Calculated properties

GaN (biaxially strained by +1% in the (11-20) plane) was studied in HSE, where its theoretical minimum direct band gap equals 3.022 eV. In experiments on unstrained GaN (hexagonal, P63mc), the band gap is 3.4 eV.